DFT results

We ran HSE06 on NaAg2TlSe2 [P-3m1] and found that its lattice parameter a is 4.528 Å, its unit-cell edge length c is 8.420 Å, its ρ is 6.676 g cm⁻³, its mean nearest-neighbor separation is 2.856 Å and its shortest nearest-neighbor distance is 2.615 Å.
We ran HSE06 on Co at the Cd position (Co_Cd) in wurtzite-stannite Cu2CdSiS4 (1 in 4) and found that its lattice parameter a is 7.565 Å, its cell parameter along the b axis is 6.498 Å, its unit-cell edge length c is 6.238 Å, its average bond length at the dopant site (4 nearest neighbors) is 2.371 Å and its change in average atomic volume is -1.667 %.
When Pt2Ni3B2 [C2/m] is calculated with r2SCAN, the lattice parameter a is 8.019 Å, the cell parameter along the b axis is 3.016 Å, the unit-cell edge length c is 6.552 Å, the ρ is 13.33 g cm⁻³, the mean nearest-neighbor separation is 2.092 Å and the ∠(a, c) of the conventional cell is 112.5 °.
When Ni substituting for Bi in rhombohedral BiAlO3 [R3c] (1 in 8) is calculated with r2SCAN, the lattice parameter a is 5.333 Å, the unit-cell edge length c is 13.25 Å, the average bond length at the dopant site (6 nearest neighbors) is 2.200 Å and the change in average atomic volume is -2.271 %.
We ran r2SCAN on MoPt5 [P-62m] and found that its lattice parameter a is 4.809 Å, its unit-cell edge length c is 4.570 Å, its ρ is 19.44 g cm⁻³, its mean nearest-neighbor separation is 2.756 Å and its shortest nearest-neighbor distance is 2.735 Å.
We ran rVV10 on HfSnSSe3 [P1] and found that its lattice parameter a is 6.627 Å, its cell parameter along the b axis is 7.232 Å and its unit-cell edge length c is 7.241 Å.
When Zn at the Si position (Zn_Si) in MoNi2Si2 [P4/mbm] (1 in 12) is calculated with r2SCAN, the lattice parameter a is 6.757 Å, the unit-cell edge length c is 2.605 Å, the average bond length at the dopant site (11 nearest neighbors) is 2.533 Å and the change in average atomic volume is 0.522 %.
When Ca4PbTe5 [I4/mmm] is calculated with r2SCAN, the lattice parameter a is 4.538 Å, the unit-cell edge length c is 32.11 Å, the ρ is 5.050 g cm⁻³, the mean nearest-neighbor separation is 3.192 Å and the shortest nearest-neighbor distance is 3.181 Å.
When Cd3Hg3Se2Te4 [P1] is calculated with r2SCAN, the lattice parameter a is 4.466 Å, the cell parameter along the b axis is 7.752 Å and the unit-cell edge length c is 11.11 Å.
When Ti4AuIn3 [P4/mmm] is calculated with r2SCAN, the lattice parameter a is 2.971 Å and the unit-cell edge length c is 16.66 Å.
When As substituting for Si in Ti3FeAl3Si2 [P31m] (1 in 6) is calculated with r2SCAN, the lattice parameter a is 6.413 Å, the unit-cell edge length c is 3.717 Å, the average bond length at the dopant site (9 nearest neighbors) is 2.671 Å and the change in average atomic volume is 0.480 %.
We ran r2SCAN on Zn substituting for Cd (site 2 of 3) in Cd5HgO6 [C2/m] (1 in 15) and found that its lattice parameter a is 5.786 Å, its cell parameter along the b axis is 9.992 Å, its unit-cell edge length c is 5.772 Å, its average bond length at the dopant site (6 nearest neighbors) is 2.225 Å and its change in average atomic volume is -1.294 %.
We ran r2SCAN on K substituting for Ti in Ti2Rh [I4/mmm] (1 in 18) and found that its lattice parameter a is 3.079 Å, its unit-cell edge length c is 9.894 Å, its average bond length at the dopant site (14 nearest neighbors) is 3.005 Å and its change in average atomic volume is 2.848 %.
We ran r2SCAN on Sn at the Mo position (Sn_Mo) in MoP (molybdenum phosphide) [P3m1] (1 in 18) and found that its lattice parameter a is 3.266 Å, its unit-cell edge length c is 3.194 Å, its average bond length at the dopant site (6 nearest neighbors) is 2.606 Å and its change in average atomic volume is 2.326 %.
We ran r2SCAN on Ta at the Ag position (Ta_Ag) in chalcopyrite silver indium diselenide (1 in 8) and found that its lattice parameter a is 6.185 Å, its unit-cell edge length c is 11.94 Å, its average bond length at the dopant site (4 nearest neighbors) is 2.469 Å and its change in average atomic volume is 1.665 %.
We ran r2SCAN on Sc4Pd2CuGa [R-3m] and found that its lattice parameter a is 4.660 Å and its unit-cell edge length c is 22.86 Å.